Relaxed structures from a DFT study of an O vacancy in amorphous In-Zn oxide (In:Zn = 1:1)

They can include metastable forms and reference structures, such as a clean host or a free molecule. Learned potentials proposed many of the starting structures, and made any amorphous part.

A periodic cell (In36O89Zn36, charge +2), relaxed in r2SCAN:
161
Lattice="12.7732 0 0 0 12.7732 0 0 0 12.7732" pbc="T T T"
O 11.009 9.602 0.039
In 2.369 4.197 0.061
Zn 2.24 9.039 0.127
O 5.223 8.91 0.233
O 7.165 0.971 0.311
O 8.866 5.221 0.281
O 1.973 0.234 0.422
Zn 9.805 6.913 0.442
Zn 3.467 11.757 0.404
Zn 6.586 11.885 0.424
O 4.201 3.082 0.573
In 0.144 11.845 0.644
O 0.884 7.799 0.67
O 8.286 8.055 1.042
Zn 0.021 2.394 1.133
O 11.913 4.114 1.077
O 6.154 5.726 1.135
In 9.27 9.966 1.066
Zn 9.065 1.057 1.19
Zn 5.75 1.946 1.216
O 3.151 5.884 1.186
Zn 12.077 8.726 1.515
O 3.047 10.151 1.508
O 4.511 0.415 1.703
O 12.166 0.692 1.723
O 9.26 12.012 1.667
O 9.213 2.916 1.844
O 1.677 3.223 1.921
Zn 4.756 4.626 1.944
O 11.064 7.072 1.919
Zn 7.756 4.43 1.953
In 2.699 1.368 2.117
O 0.189 10.382 2.069
Zn 1.938 6.99 2.184
In 4.993 9.655 2.233
Zn 7.015 7.099 2.3
O 6.516 11.204 2.407
Zn 12.037 5.409 2.493
O 6.21 3.228 2.658
O 5.489 7.915 3.166
O 9.494 9.478 3.285
Zn 5.119 12.374 3.339
O 0.909 5.857 3.438
O 8.143 5.924 3.419
In 1.94 10.441 3.358
In 8.483 11.385 3.452
In 10.258 3.043 3.638
O 1.808 12.754 3.551
In 9.963 7.101 3.747
O 2.306 8.204 3.729
In 12.459 0.082 3.77
O 4.039 4.936 3.787
O 4.03 10.789 3.833
In 2.056 4.14 3.863
O 3.121 2.279 4.065
O 10.877 4.975 4.09
O 11.967 2.065 4.294
O 10.613 12.014 4.277
In 5.111 2.913 4.394
O 11.77 8.099 4.403
In 4.155 7.035 4.513
In 11.122 10.015 4.732
O 8.983 1.948 4.842
O 0.327 10.858 4.785
O 5.151 0.753 4.882
In 0.821 7.361 5.081
Zn 7.737 5.808 5.443
O 8.161 11.798 5.394
In 2.592 0.796 5.521
Zn 9.749 0.343 5.627
Zn 4.244 10.564 5.709
O 1.31 3.783 5.75
O 5.913 6.468 5.759
O 9.493 6.721 5.805
Zn 6.465 12.573 5.89
Zn 10.889 5.333 6.119
O 4.256 8.662 6.054
Zn 8.049 2.86 6.159
O 2.897 6.326 6.169
In 12.486 2.595 6.276
O 5.289 3.474 6.337
O 0.63 0.771 6.505
O 2.8 11.639 6.463
Zn 6.037 8.263 6.6
Zn 0.994 10.819 6.6
O 5.972 10.752 6.55
O 12.599 6.251 6.692
O 10.126 9.813 6.66
O 1.111 8.796 6.783
Zn 8.131 10.34 6.769
O 7.887 4.522 6.904
O 7.141 1.283 7.043
O 10.916 3.633 7.096
In 4.783 5.326 7.14
Zn 9.558 7.958 7.266
O 3.314 1.486 7.425
In 1.542 5.092 7.36
O 10.293 0.166 7.461
O 7.639 8.428 7.579
In 3.042 8.293 7.7
In 5.307 1.937 7.818
Zn 10.803 11.092 8.012
In 12.653 7.833 8.207
O 12.765 11.168 8.251
Zn 3.193 12.302 8.263
Zn 0.2 0.452 8.41
In 8.508 0.557 8.439
O 7.84 11.345 8.419
O 3.337 4.539 8.496
Zn 5.845 10.964 8.459
O 0.859 3.395 8.555
O 4.821 7.012 8.581
O 1.71 6.871 8.745
Zn 2.66 2.656 8.835
Zn 7.601 4.167 8.792
O 10.688 7.537 8.814
Zn 10.515 2.968 8.862
O 5.071 12.708 8.875
O 3.074 9.99 9.028
O 8.68 2.523 9.313
O 5.902 3.271 9.283
In 6.971 7.628 9.475
O 11.781 1.552 9.596
O 1.814 12.768 9.605
O 8.156 5.76 9.78
O 6.058 9.657 9.89
Zn 10.063 6.017 10.047
In 3.244 6.151 9.972
In 1.113 10.719 10.041
O 10.341 10.885 9.951
O 0.07 8.752 10.248
In 0.056 3.557 10.449
In 8.144 10.691 10.376
O 8.618 0.06 10.537
O 10.849 4.218 10.547
O 3.532 1.94 10.563
O 8.585 8.624 10.625
Zn 4.488 0.269 10.671
In 10.796 0.134 10.835
In 10.704 8.949 10.761
In 4.244 9.71 10.943
In 5.012 3.313 11.215
O 1.235 5.262 11.217
Zn 1.744 0.928 11.341
In 8.028 1.903 11.318
O 6.322 6.99 11.374
O 3.219 7.815 11.407
O 12.594 12.061 11.423
O 4.007 5.064 11.513
O 10.986 6.941 11.588
In 0.327 7.057 11.58
O 2.365 10.541 11.706
Zn 7.414 5.433 11.756
O 6.948 3.53 11.934
O 4.956 11.703 11.895
O 0.977 2.608 12.038
O 9.995 1.706 12.215
Zn 7.113 8.599 12.31
O 7.747 10.532 12.434
In 10.263 3.754 12.716
In 4.675 6.818 12.735

A periodic cell (In36O89Zn36, charge +2), relaxed in HSE06:
161
Lattice="12.7732 0 0 0 12.7732 0 0 0 12.7732" pbc="T T T"
O 10.967 9.551 0.043
In 2.404 4.21 0.058
Zn 2.27 9.031 0.12
O 7.141 0.983 0.287
O 8.884 5.223 0.277
O 5.215 8.895 0.256
O 1.987 0.247 0.413
Zn 3.468 11.753 0.404
Zn 6.59 11.883 0.42
O 4.241 3.128 0.518
Zn 9.806 6.93 0.451
In 0.187 11.861 0.631
O 0.894 7.808 0.664
O 8.278 8.073 1.042
Zn 0.055 2.404 1.121
O 11.897 4.088 1.094
O 6.16 5.738 1.14
In 9.258 9.973 1.062
Zn 9.022 1.062 1.185
Zn 5.723 1.955 1.21
O 3.164 5.896 1.167
Zn 12.079 8.731 1.498
O 3.046 10.153 1.515
O 4.479 0.443 1.72
O 12.209 0.691 1.71
O 9.208 12.011 1.676
O 9.2 2.918 1.86
O 1.72 3.214 1.925
Zn 4.763 4.639 1.947
O 11.063 7.068 1.937
Zn 7.749 4.447 1.961
O 0.199 10.399 2.047
In 2.664 1.339 2.16
Zn 1.933 6.971 2.182
In 4.976 9.644 2.243
Zn 7.009 7.117 2.306
O 6.491 11.187 2.402
Zn 12.029 5.398 2.499
O 6.187 3.229 2.667
O 5.47 7.919 3.18
O 9.489 9.487 3.277
Zn 5.096 12.363 3.332
O 0.909 5.842 3.44
O 8.146 5.945 3.423
In 1.926 10.427 3.356
In 8.457 11.355 3.448
In 10.249 3.032 3.64
O 1.78 12.749 3.573
In 12.438 0.061 3.738
O 2.288 8.191 3.734
O 4.023 4.935 3.784
In 9.973 7.077 3.757
O 4.004 10.782 3.837
In 2.063 4.138 3.874
O 3.1 2.263 4.1
O 10.868 4.953 4.095
O 11.947 2.036 4.282
O 10.618 11.996 4.267
In 5.094 2.889 4.389
O 11.755 8.095 4.422
In 4.145 7.038 4.52
In 11.108 10.007 4.732
O 0.32 10.833 4.78
O 5.193 0.756 4.855
O 8.997 1.953 4.856
In 0.807 7.358 5.078
O 8.155 11.782 5.376
In 2.548 0.802 5.548
Zn 7.733 5.816 5.452
Zn 9.742 0.324 5.61
O 1.287 3.79 5.747
Zn 4.235 10.566 5.715
O 5.898 6.465 5.757
O 9.5 6.716 5.807
Zn 6.472 12.571 5.897
Zn 10.897 5.329 6.129
O 4.235 8.661 6.065
In 12.467 2.596 6.237
Zn 8.042 2.842 6.173
O 2.897 6.307 6.157
O 5.279 3.472 6.318
O 0.625 0.807 6.537
O 2.789 11.656 6.468
Zn 6.01 8.239 6.63
Zn 0.991 10.804 6.599
O 5.965 10.754 6.553
O 12.617 6.251 6.693
O 10.122 9.818 6.655
O 1.103 8.78 6.79
Zn 8.123 10.342 6.778
O 7.878 4.512 6.893
O 7.137 1.273 7.061
O 10.945 3.629 7.111
In 4.762 5.323 7.11
Zn 9.559 7.965 7.264
O 3.319 1.502 7.426
In 1.542 5.086 7.359
O 10.272 0.157 7.453
O 7.63 8.422 7.584
In 3.029 8.298 7.7
In 5.307 1.948 7.804
Zn 10.81 11.095 8.013
In 12.667 7.816 8.216
O 0.002 11.171 8.26
Zn 3.181 12.33 8.265
Zn 0.206 0.456 8.436
In 8.514 0.553 8.442
O 7.838 11.349 8.432
O 3.345 4.558 8.48
Zn 5.851 10.965 8.463
O 0.877 3.43 8.605
O 4.823 7.017 8.554
O 1.723 6.867 8.741
Zn 2.674 2.679 8.837
Zn 7.609 4.165 8.787
O 10.709 7.532 8.802
Zn 10.543 2.948 8.879
O 5.065 12.709 8.857
O 3.061 9.976 9.029
O 8.692 2.512 9.304
O 5.898 3.267 9.264
In 6.994 7.639 9.485
O 11.781 1.533 9.62
O 1.816 12.767 9.633
O 8.166 5.768 9.768
In 3.276 6.18 9.946
O 6.053 9.654 9.898
Zn 10.075 6.016 10.048
O 10.337 10.875 9.95
In 1.109 10.723 10.05
O 0.071 8.743 10.251
In 8.163 10.691 10.372
O 8.636 0.064 10.534
In 0.073 3.607 10.479
O 3.571 1.941 10.561
O 10.865 4.211 10.566
O 8.595 8.635 10.611
Zn 4.531 0.264 10.657
In 10.798 0.126 10.841
In 10.708 8.947 10.757
In 4.237 9.713 10.923
In 5.028 3.344 11.193
Zn 1.827 0.984 11.342
In 8.044 1.904 11.305
O 1.226 5.287 11.261
O 6.339 6.996 11.37
O 3.256 7.822 11.391
O 12.544 11.987 11.437
O 4.011 5.084 11.478
O 10.99 6.948 11.583
In 0.314 7.068 11.593
Zn 7.443 5.438 11.741
O 2.37 10.533 11.697
O 6.97 3.533 11.875
O 4.951 11.699 11.898
O 1.012 2.639 12.034
O 9.982 1.71 12.222
Zn 7.1 8.616 12.316
O 7.756 10.54 12.418
In 10.255 3.745 12.736
In 4.694 6.815 12.719
